DFT results

* clean Mo(110) surface, band of the antisymmetric C-H stretch of CH3 bonded to C (6 modes per cell) at the reacting site after the step SiH3(NiPr2) → SiH3* + NiPr2*, 1.1 nm² cell: r²SCAN+rVV10 (remark: such values missed their lab check in r2SCAN+rVV10; the product may have lower forms) lower end of the band's harmonic frequency range 3090 cm^-1, position of the band's highest-lying mode in the harmonic approximation 3113 cm^-1
* diamond cubic Si, As–As complex (As_Si–As_Si), net spin 1 μB at charge +1 and 0 μB at charge 0: DD-r²SCAN + one-dimensional multiphonon theory with HSE06 coupling (remark: it has rearranged away from the named sites; the pair isn't bound at some charges; one vibration describes it poorly; from an extrapolated curve; such values missed their lab check badly, and real capture can be far faster) direct non-radiative multiphonon capture cross-section for holes at 300 K, defect initially in charge state 0 1.1e-15 cm²
* beta-Ga2O3 (C2/m), Be on Ga's site next to a vacancy of O, charge -1, on the O site with 3 Ga at 1.84 to 1.94 Å and the Ga site with 6 O at 1.94 to 2.07 Å, atom: O with 1 Be at 1.61 Å and 3 Ga at 1.88 to 2.14 Å, 1.6 Å from the defect: HSE06 ΔSCF on r²SCAN geometries (remark: such values missed their lab check) O 1s core-level shift relative to the same site in the perfect crystal -0.19 eV, O 1s BE shift referenced to the mean over O sites in the pristine host -0.09 eV
* normal-density amorphous SiO2 generated by bond switching, one Cl2 molecule, at one cell's bottleneck, in a ring of 8 Si and 8 O atoms, centred 2.08 Å from the nearest atom of the undisturbed glass, closest contact Cl to O 2.68 Å: PBE0-D3(BJ) on r²SCAN+rVV10 geometries (remark: not checked against measurements; the glass is a bond-switching model) bottleneck energy of the easiest permeation path through the glass, relative to the permeant in vacuum 1.58 eV, Ea for diffusion (highest transition state on the easiest route through the glass vs. the most stable site) 2.04 eV